Calculated properties

orthorhombic WAsBi [Pmn2$_1$, No. 31], same cell size and shape as WSbBi by GGA-PBE (remark: doubtful: the cells may differ in a second way, such as a distortion that only some of them made, so their differences needn't come from the stated change) => ⟨d$_{NN}$⟩ 2.615 Å, average As-site bond length (3 nearest neighbors) 2.507 Å
triclinic Zr$_3$Se$_2$S$_4$ [P$\bar{1}$, No. 2], (001)-plane biaxial strain: +0.5% by r2SCAN+D3(BJ) (remark: doubtful) => electron effective mass m* 0.63 m₀
trigonal YSc$_2$N$_3$ [P$\bar{3}$m1, No. 164], (0001)-plane biaxial strain: -3% by GGA-PBEsol => lattice parameter a 3.159 Å, lattice parameter c 8.090 Å, density 5.245 g/cm3, ⟨d$_{NN}$⟩ 2.252 Å, shortest Sc–neighbor distance in the first coordination shell 2.234 Å, longest Sc–neighbour distance in the first coordination sphere 2.235 Å
monoclinic GeSi$_2$N$_4$ [P2$_1$/m, No. 11], (001)-plane biaxial strain: +1% by GGA-PBEsol => direction-averaged hole mass m$_h$ (harmonic mean) 1.089 m₀